{"compound": "gaseous MgCp(tBu)", "system": "name: (tert-butyl)(cyclopentadienyl)magnesium", "method": "ωB97M-V//ωB97X-D3(BJ)", "remark": "the ion is at best metastable", "Mg 3s share of the extra electron's orbital in the relaxed anion [%]": 46, "C 2p share of the extra electron's orbital in the relaxed anion [%]": 10, "C 2s share of the extra electron's orbital in the relaxed anion [%]": 5, "share of the extra electron's orbital in the relaxed anion that lies outside the free atoms' occupied shells [%]": 38, "root-mean-square radius of the extra electron's orbital in the relaxed anion [Å]": 3.1}